First-principles data

When a coherently strained Pt film on bare cubic TaN(100) is calculated with DFT-PBEsol (remark: the same calculation in r2SCAN+rVV10 missed its lab check on wetting; depends on the slab's thickness, as the crystal is unstable; a layer relaxed to another structure in this method; includes a change of the substrate itself; a soft, vacancy-free slab, unlike the real crystal), the layer-resolved formation energy per atom, ML 2, relative to unstrained bulk metal is 0.50 eV.